First-principles data

Task: estimate the r²SCAN result for tetragonal MgGaAlO4 in P4122.
Answer: mean linear thermal expansion coefficient at 300 K within the full quasi-harmonic approximation (r2SCAN) 5.8 ×10⁻⁶ K⁻¹ and absolute ratio of negative- to positive-Grüneisen mode contributions to thermal expansion at 300 K, calculated with r²SCAN 0.00 %